Formula; Symmetry; Method; d_NN(Tl–I) [angstrom]; d_NN(Rb–I) [angstrom]
RbTlI2; R-3m; r2SCAN+rVV10; 3.51; 3.62